LaAuO3 (Pbcm); DFT (r2SCAN); bulk modulus: 116 GPa
MoCrC (P21/c); DFT-PBEsol; bulk modulus: 301 GPa
Li2Cu3Zn (R-3m); DFT (r2SCAN); bulk modulus: 79 GPa
CsBF4 (Pnma); r2SCAN+rVV10; bulk modulus: 20 GPa
PbCuAsO4 (P-1); DFT (r2SCAN); bulk modulus: 32 GPa
BeGeN2 (Pna21); DFT (r2SCAN); bulk modulus: 208 GPa
CuInSnS4 (P4322); r2SCAN+rVV10; bulk modulus: 83 GPa
ordered PbSe0.25S0.75 (R-3m); r2SCAN+rVV10; bulk modulus: 59 GPa